First-principles data

Within HSE06, Pb5PoS4 [Immm] is found to have a calculated energy band gap of 0.2 eV.
monoclinic O10 Tm3 U2 [C2/m, no. 12] was studied in HSE06 (remark: 4f levels left out), where its calculated energy band gap equals 1.6 eV.
monoclinic Co2 Se3 Te1 [C2/m, no. 12] was studied in HSE06, where its calculated energy band gap equals 0.0 eV.
Within r²SCAN, Hf2TiNi2 [Immm] is found to have a calculated energy band gap of 0.0 eV.
Within r2SCAN+U, cubic dipotassium hexafluoromanganate (K$_2$MnF$_6$) [Fm$\bar{3}$m, no. 225] is found to have a calculated energy band gap of 4.1 eV.
Within HSE06, monoclinic Ag1 Ba4 I2 In1 [P2/m, no. 10] is found to have a calculated energy band gap of 0.0 eV.
orthorhombic Cu1 Rb1 Se2 Te1 Zr1 [Cmcm, no. 63] was studied in HSE06, where its calculated energy band gap equals 0.4 eV.
monoclinic Ce2 Rb2 Se6 V1 [C2/m, no. 12] was studied in r2SCAN+rVV10, where its calculated energy band gap equals 0.3 eV.
Within HSE06, AgGa2Br8 [C2/m] is found to have a calculated energy band gap of 1.2 eV.
Within HSE06, trigonal Ca3 Co2 Cu2 P4 [P$\bar{3}$m1, no. 164] is found to have a calculated energy band gap of 0.0 eV.
Within HSE06, trigonal Fe1 Ge1 Ir1 O6 [P$\bar{3}$1c, no. 163] is found to have a calculated energy band gap of 0.7 eV.
Within r2SCAN+rVV10, monoclinic C$_{14}$H$_{11}$NO [P2$_1$, no. 4] is found to have a calculated energy band gap of 2.9 eV.